Calculated properties

We ran r2SCAN+SOC on ordered LiIn0.5Ga0.5Se2 in I-42m and found that its formation energy is -1.04 eV/atom.
We ran SCAN on ZnHgSe2 in Cm (remark: doubtful: it includes the strain energy of another functional's geometry) and found that its formation energy is -0.46 eV/atom.
We ran optB88-vdW on Hf2GaZn3 in R-3m and found that its formation energy is -0.30 eV/atom.
When CaNiCu2 in R3m is calculated with r2SCAN, the formation energy is -0.06 eV/atom.